Computed values

Crystal & Space group & Method & Shear modulus [GPa] & Young's modulus [GPa] & Poisson ratio & Density [g/cm³] & Hydrostatic bulk modulus [GPa] & Universal anisotropy index \\
\hline
Ti$_6$NiRh & I4/mmm & DFT-r2SCAN & 63.3 & 166 & 0.31 & 6.02 & 143 & 0.43 \\
CaGaAl$_2$ & Pnma & DFT-r2SCAN & 38.5 & 94.4 & 0.23 & 3.12 & 57.1 & 0.25 \\
SrAuP & P63/mmc & DFT-r2SCAN & 41.9 & 105 & 0.25 & 7.55 & 67.7 & 0.34 \\
Ca$_2$RhAuN & P4/mmm & DFT-r2SCAN & 45.7 & 117 & 0.28 & 6.92 & 79.0 & 1.6 \\